DFT results

Calculations on inverse spinel CoGa2O4 (space group Imma) with r2SCAN meta-GGA yield a cohesive energy of 4.90 eV per atom.
Calculations on orthorhombic Mo2BC (space group Cmcm) with r2SCAN meta-GGA yield a cohesive energy of 6.53 eV per atom.